DFT results

Copper on the platinum site (site 2 of 2) in Fe4 Ni1 Pt3 (space group P4/mmm) (x_Cu = 8.33%) was studied in r2SCAN meta-GGA, where its electronic DOS in a window of about ±0.4 eV centered on the Fermi energy equals 0.656 states/eV per atom, its spin polarization near EF equals -56.52 %, its cell spin magnetic moment equals 56.72 Bohr magnetons and its largest local spin magnetic moment μ_spin equals 3.240 Bohr magnetons. A neutral oxygen vacancy (site 1 of 2) in Ba6 F2 N1 O3 (space group C2/m) (simulation box of 36 atoms) was studied in r²SCAN+D4, where its electronic DOS in a window of about ±0.4 eV centered on the Fermi energy equals 0.259 states/eV per atom. Within OFR2, indium on the aluminum site in C11b Cr₂Al (1 out of 9) (remark: doubtful: the average over energy may be far from the value at the Fermi level itself, and can even change the other way) is found to have an electronic DOS in a window of about ±0.4 eV centered on the Fermi energy of 0.767 states/eV per atom. Within DFT-LDA, manganese on the ruthenium site in Fe1 Ru2 Ti3 (space group P4/mmm) (x_Mn = 12.5%) (remark: doubtful: the average over energy may be far from the value at the Fermi level itself, and can even change the other way) is found to have an electronic DOS in a window of about ±0.4 eV centered on the Fermi energy of 0.421 states/eV per atom. Lead on the gallium site in Ag3 Ga2 Sr1 (space group P6/mmm) (1 out of 12) was studied in DFT (PBEsol), where its electronic DOS in a window of about ±0.4 eV centered on the Fermi energy equals 0.452 states/eV per atom. Within DFT (PBEsol), fluorine on the carbon site in C1 Hf1 N2 Nb2 (space group I4mm) (1 out of 5) is found to have an electronic DOS in a window of about ±0.4 eV centered on the Fermi energy of 0.376 states/eV per atom. Al2 Ca1 Zn4 (space group I4/mmm) was studied in DFT (PBEsol), where its electronic DOS in a window of about ±0.4 eV centered on the Fermi energy equals 0.391 states/eV per atom. Within HISS, a neutral platinum vacancy (next to 6 Mg and 6 Pt) in Mg1 Pt2 (space group I4₁/amd) (simulation box of 24 atoms) is found to have an electronic DOS in a window of about ±0.4 eV centered on the Fermi energy of 0.297 states/eV per atom. Within HSEsol, Fe1 Pd1 Si2 Y1 (space group I4̄m2) is found to have an electronic DOS in a window of about ±0.4 eV centered on the Fermi energy of 0.270 states/eV per atom. Indium on the iron site in a sheet of Fe2 Ga2 S5 (1 out of 8) was studied in DFT (PBEsol) (remark: not the ground state; doubtful: the cells may be in different spin or electronic states, so their differences needn't come from the stated change), where its electronic DOS in a window of about ±0.4 eV centered on the Fermi energy equals 0.356 states/eV per atom. Within HSEsol, silver on the gold site (next to 2 Au, 2 In and 3 Sn) in Au4 In1 Sn2 (space group Pbam) (1 out of 16) (remark: doubtful) is found to have an electronic DOS in a window of about ±0.4 eV centered on the Fermi energy of 0.279 states/eV per atom. Indium on the molybdenum site (site 1 of 3) in Mo5 N8 V3 (space group P6̄m2) (x_In = 20%) was studied in vdW-DF-cx, where its electronic DOS in a window of about ±0.4 eV centered on the Fermi energy equals 0.473 states/eV per atom, its spin polarization near EF equals 8.78 %, its cell spin magnetic moment equals 0.889 Bohr magnetons and its largest local spin magnetic moment μ_spin equals 0.682 Bohr magnetons. Gallium on the indium site in In1 Mg2 Rh4 Ti1 (space group P4/mmm) (1 out of 4) was studied in HSE06 hybrid DFT, where its electronic DOS in a window of about ±0.4 eV centered on the Fermi energy equals 0.205 states/eV per atom. A neutral yttrium vacancy in Au1 Si1 Y1 (space group P6₃mc) (simulation box of 24 atoms) was studied in WC, where its electronic DOS in a window of about ±0.4 eV centered on the Fermi energy equals 0.462 states/eV per atom. Within HSE06 hybrid DFT, scandium on the tantalum site in Pd1 Ta1 (space group P4/nmm) (1 out of 16) is found to have an electronic DOS in a window of about ±0.4 eV centered on the Fermi energy of 0.356 states/eV per atom. Within r2SCAN meta-GGA, TiPt5P (space group P4/mmm) is found to have an electronic DOS in a window of about ±0.4 eV centered on the Fermi energy of 0.585 states/eV per atom.